When AsGdOZn [#129] (T = 300 K) is calculated with r2SCAN meta-GGA, the median mean free path of heat-carrying phonons is 20 nm, the median phonon group velocity (heat-carrying modes) is 2.2 km/s and the median phonon lifetime (heat-carrying modes) is 9.8 ps.

We ran r²SCAN + SOC on holes in the valence band of strontium zinc niobate [#164] and found that its (S²σ/τ)_max at T = 300 K is 64 ×10¹⁰ W/(m K² s), its (S²σ/τ)_max at T = 600 K is 110 ×10¹⁰ W/(m K² s) and its (S²σ/τ)_max at T = 900 K is 120 ×10¹⁰ W/(m K² s).